Simulation summary

crystal  system  method  remark  impurity segregation energy at the most favourable site with respect to a substitutional lattice site in bulk CuAl2 (negative = exothermic) [eV]
P_Al substitutional defect at the (112) symmetric [1-10]-tilt grain boundary in θ-CuAl2  0.83 nm² per solute atom  PBEsol  not checked against measurements  -0.28